DFT results

Formula  Space group  Case  Functional  Remark  Result
zinc-blende SiC (3C, F-43m) with 6.25% Tl substitution on the Si sublattice (3.0×10²¹ dopants/cm³)  -  periodic dopants in the neutral charge state, lattice vectors of the r2SCAN-relaxed undoped host, spin-orbit effects omitted  LAK on r2SCAN geometries  not checked against measurements; its carriers are neither clearly free nor bound  magnetic moment per dopant 0.21 μB; magnetic moment on Tl 0.02 μB; magnetic moment on Tl's neighbors 0.07 μB
gas-phase proton-transfer reaction SiHCl3 + PH3 → PH2SiHCl2 + HCl  -  -  ωB97M-V//ωB97X-D3(BJ)  this method missed its lab check on activation energies  activation enthalpy at 298 K (from separated reactants, singlet path) 171.1 kJ/mol
hafnium silicate  I41/amd  vacancy-La pair (Va_{O}–La_{Hf}), charge +1, atom: Si with 4 O at 1.60 to 1.75 Å, 2.5 Å from the defect  HSE06 ΔSCF on r2SCAN geometries  such values missed their lab check; the frozen core may make Si's shifts 10 to 20% too large  core-level Si 2p binding-energy shift (relative to the perfect crystal) 0.77 eV
Ir  Fm-3m  cleavage through a sheet of Ag on Ir sites in the (111) plane, 3.91 Ag per nm² or 1 per 4 primitive cells of the plane, neutral cell, cut between atomic planes 2.22 Å apart  PBEsol on rescaled r2SCAN geometries  the same calculation in r2SCAN missed its lab check  change in the relaxed work of separation per Ag atom (its segregation energy from the crystal to the new surface, negative if it embrittles) -1.16 eV; relative change in the relaxed work of separation (from the pure crystal's) -13.7 %
reaction Ru(Me-amd)2(CO)2(g) → Ru(s) + 2 CH3CHNCH3(g) + CH2NH(g) + HCN(g) + 2 CO(g)  -  Me-amd: N,N'-dimethylacetamidinate  RPBE//rev-vdW-DF2  this method missed its lab check, putting depositions too far uphill  electronic reaction energy 3.46 eV; reaction free energy with each gas at 1 bar (200 °C) -0.62 eV; reaction free energy with each gas at 1 bar (300 °C) -1.37 eV; reaction free energy with each gas at 1 bar (400 °C) -2.12 eV
product complex of the gas-phase protolysis Ni(CH2CHCH2)Cp + CH3C(O)OH → Ni(CH3C(O)O)Cp + CH3CHCH2  -  total electron spin 0  ωB97X-D3(BJ)  -  H-C distance (bond that the reaction forms) 1.10 Å; H-C Mayer bond order (bond that the reaction forms) 0.95
O vacancy that has trapped two H in amorphous In–Ga oxide of composition In:Ga = 1:1  -  mean value over the sites  DD-PBE0  a learned potential made the glass; not checked against measurements  lowest single-hop barrier (charge 0, H moves among the metals) 1.05 eV
Zn and Zr co-doped wurtzite AlN (8.33% and 8.33% of cation sites, respectively)  -  (0001) film, equibiaxial strain 0%, one SQS realization (Al40Zn4Zr4N48), lowest unconstrained path found for polarization switching in 48 f.u.  DFT (PBEsol)  not checked against measurements  switching barrier 85.7 meV per formula unit
fluorine incorporated in place of oxygen in an amorphous oxide of In, Ga and Zn in the atomic ratio 3:1:1  -  mean value over the sites  hybrid DFT (HSE06)  a learned potential made the glass; not checked against measurements; a lower hop is often missed; one hop doesn't show how mobile it is  lowest single-hop barrier (charge +1, F moves to another place) 1.49 eV
Hf0.5Zr0.5O2:La,P (6.25 and 6.25 cat%, respectively) in the monoclinic P21/c phase  -  fully relaxed, single Hf14Zr14La2P2O64 SQS  DFT (r2SCAN)  not checked against measurements; the polar phase is strongly distorted; a more distorted form of the stress-free polar phase is lower  energy relative to the polar Pca21 phase -75.0 meV per formula unit
4H-silicon carbide  -  Re dopant on a C site (Re_{C}), 4H polytype, C k site, charge state +3, Re relaxed off-site, free-carrier scattering neglected, defect concentration 1×10²⁰ cm⁻³, directionally averaged  r2SCAN + T-matrix and Boltzmann transport  this method missed its lab check on dopants that give free carriers; the defect's scattering is probably a little low  lattice thermal conductivity at 200 K 138 W/(m K); lattice thermal conductivity at 400 K 79.8 W/(m K); lattice thermal conductivity at 600 K 61.0 W/(m K)
non-crystalline Ga-Zn oxide of metal composition Ga:Zn = 2:1  -  Ga atom (neighbours O at 1.80, 1.87, 1.88 and 1.88 Å; nearest metal Ga at 2.87 Å; 2.11 Å from the defect) at an O vacancy (charge +2; the missing O was bonded to 2 Ga and 2 Zn; nearest metals Ga at 2.1 Å, Zn at 2.2 Å, Ga at 2.4 Å, Ga at 3.5 Å and Zn at 3.5 Å)  HSE06 ΔSCF on r2SCAN geometries  not checked against measurements; a learned potential made the glass; includes a lasting rearrangement of the glass; without the cell's charged background, about 0.2 eV higher per unit of positive charge  core-level Ga 2p binding-energy shift (relative to its element's mean in the defect-free film) 0.50 eV